Calculated properties

SiH(CH3)2(ads) → SiHCH3(ads) + CH3(ads) on W(110) | RPBE//rev-vdW-DF2 | transition-state energy relative to the adsorbed reactant 0.32 eV
α-cristobalite SiO2 (101) with silanol number αOH = 4.9 nm⁻² (single silanols), C atom (in C10H18HfNO; bonded to 3 H and N; one of 2 alike) of the adsorbed product of the step O-Hf(C5H5)(NMe2)2* + iPrOH → O-Hf(C5H5)(NMe2)(OiPr)* + HNMe2 (earlier: HfCp(NMe2)3 binds at O-H and loses NMe2 as HNMe2), adsorbed at a surface density of 0.61 × 10¹⁴ per cm² | HSE06 ΔSCF on r2SCAN+rVV10 geometries (remark: its lab check passed, but had no case like this; the product may have lower forms) | C 1s binding energy (referenced to the vacuum level of the adsorbate-free surface, calibrated to one measured line) 290.89 eV
bare monoclinic HfO2(-111) substrate, ordered monolayer of the carboxylic acid C12H24O2 (R-COOH → RCOO* + H*, R = undecyl, H* on a surface anion), 2-molecule cell, 4.58 molecules/nm² | BEEF-vdW on rev-vdW-DF2 geometries (remark: not checked against measurements) | average reaction energy per adsorbate (uncoated surface and gas as reference, negative = favourable) -2.14 eV
silicon, substitutional lithium impurity (Li_Si) | HSE06 (remark: a charge may not be stable) | lowest charge state that is stable -2 e
amorphous form of InGaZnO4, O atom (bonded to 2 In and 1 Ga; 2.50 Å from the defect) at interstitial H (charge -1; as a hydroxyl; nearest metals Zn at 2.4 Å, Ga at 2.4 Å, Zn at 2.7 Å, In at 3.1 Å and In at 3.3 Å) | LAK on r2SCAN geometries (remark: such values missed their lab check; a learned potential made the glass; metals trap two of the electrons, and in HSE06 such forms are almost never as stable as charge +1; includes a lasting rearrangement of the glass) | C_Q(¹⁷O) 3.95 MHz
bare TiN(100), reaction [C4H9O3P]H* + MoCl5 → [C4H9O3P]MoCl4* + HCl at a full inhibitor layer of butylphosphonic acid (bound by BuPO3H2 → PC4H10O3* + ½ H2; 5.6 per nm²), less one molecule per cell,, 1.78 nm² cell | r2SCAN+rVV10 (remark: not checked against measurements; an unconfirmed saddle; the adsorbed precursor is ionized, so this holds only at about one per cell) | energy barrier with respect to the adsorbed state 1.05 eV
Ba-doped m-HfO2 (P21/c), 3.12 cat% Ba, with 1.56% compensating O vacancies, lattice-matched to the polar phase's (111) plane under +2% biaxial strain, own minimum-energy orientation, cation disorder from a single Hf31BaO63 SQS | r2SCAN (remark: not checked against measurements) | computed VBM–CBM gap (counting any defect levels) 4.54 eV
cobalt disilicide in Fm-3m, #225, fluorite, under uniaxial compressive stress in the [100] direction | r2SCAN (remark: past the first instability in r2SCAN) | transverse strain along [010] at 26% compressive strain 11.2 % | transverse strain along [010] at 28% compressive strain 12.7 % | transverse strain along [010] at 30% compressive strain 14.4 %